Calculated properties

[HSE] InGaZnO₄ (P2/m, No. 10), N on the O site, Ga and Zn ordered in rows, charge +1, spin 1, on the O site with 2 Ga and 2 Zn at a mean 1.99 Å, about Cs symmetry, nucleus: In with 6 O at 2.15 to 2.25 Å, 3.12 Å from the atom with the most spin (remark: this charge is never the stable one; the isotropic part lacks core polarization): principal ¹¹⁵In hyperfine coupling constant of smallest magnitude = -23.2 MHz, ¹¹⁵In A-tensor principal component (middle in magnitude) = -23.4 MHz, principal ¹¹⁵In hyperfine coupling constant of largest magnitude = -23.8 MHz
[transition-state theory on HSE06-D3(BJ)//r2SCAN+rVV10] a-SiO₂ with a surface OH coverage of 4.1 per nm², acetone adsorbed, 1.45 nm² cell (remark: not checked against measurements; one patch of a glass that a learned potential made; the slab has a lower form): molecular desorption activation energy from the local Arrhenius slope at 250 °C = 1.10 eV, log10 k_des (k_des in s⁻¹) for desorption of the intact molecule at 150 °C = 4.4, log10 k_des (k_des in s⁻¹) for desorption of the intact molecule at 250 °C = 6.9, log10 k_des (k_des in s⁻¹) for desorption of the intact molecule at 350 °C = 8.6, log10 k_des (k_des in s⁻¹) for desorption of the intact molecule at 450 °C = 9.8